Calculated properties

## ZnBeGe2N4 [I-4]
B3LYP results
mean atomic volume: 10.5 Å³ per atom